DFT results

RuPt2NiAl4 (Cmmm, no. 65) by PBEsol → volume 13.3 Å³ per atom
Zn3InAlSe6 (R3, no. 146) by MVS → calculated smallest direct gap 2.608 eV
Bi2TeO6 (Aea2, no. 41), biaxial ε_∥ = -0.75%, (001) plane by HSE06 → calculated band gap 2.81 eV
Sr2NiSO6 (I4/m) by PBEsol → magnetic moment 0.20 μB per atom
In5N2As3 (Imm2) by PBEsol → volume 22.2 Å³ per atom
Ti3CoPt2Si3 (P3m1), -1% biaxial strain in the (0001) plane by r2SCAN → lattice constant a 3.957 Å, lattice constant c 10.71 Å, density 7.741 g/cm³, mean distance to the nearest neighbour 2.456 Å, shortest distance from Co to its first shell of neighbours 2.426 Å, longest distance from Co to its first shell of neighbours 2.761 Å
Hf2TiCr3C2 (P3m1, no. 156) by PBEsol → formation energy -0.10 eV per atom
AgSeO3 (P21/m, no. 11) by SevenNet-0 (machine-learned potential) → volume 13.4 Å³ per atom
ordered ZnSe0.2Te0.8 (I-4, no. 82) by PBEsol → lowest optical phonon at the zone centre (negative if imaginary) 63.50 cm⁻¹
MgLaCo2Sb2 (P-3m1) by HSE06 → calculated band gap 0.00 eV
Ta2PdS6 (C2/m, no. 12), biaxial ε_∥ = +1.5%, (001) plane by HISS → calculated smallest direct gap 1.232 eV
CaPb2Hf3O9 (Cmmm) by PBEsol → electron effective mass 0.56 electron masses